Task: estimate the r2SCAN molecular dynamics result for a recoiling S atom in tungsten sulfide (WS₂) (2H stacking, PKA with 3 bonded W, 150-atom cell, 0 K, lattice from r2SCAN+rVV10, launched along [-0.11 -0.89 1 -0.55] (104° from a bonded neighbour), path 1.1 Å from the S atom 4.7 Å in front).
Answer: farthest excursion of the struck atom (after a recoil of 17.2 eV) 5.57 Å

Task: estimate the r2SCAN molecular dynamics result for a recoiling O atom in hafnium oxide (HfO₂) (baddeleyite-type P2_1/c (a < b < c, β = 99°), 4-fold coordinated by Hf, 192 atoms, T = 0 K, PKA direction [-0.2 -0.29 -1], 33° from the direction toward a bonded neighbour, passing 0.9 Å from the O atom 2.5 Å ahead).
Answer: farthest excursion of the struck atom (after a recoil of 11.9 eV) 1.19 Å, farthest excursion of the struck atom (after a recoil of 17.2 eV) 1.62 Å, farthest excursion of the struck atom (after a recoil of 20.6 eV) 1.98 Å, farthest excursion of the struck atom (after a recoil of 24.8 eV) 3.03 Å, farthest excursion of the struck atom (after a recoil of 29.7 eV) 4.48 Å and farthest excursion of the struck atom (after a recoil of 35.7 eV) 4.76 Å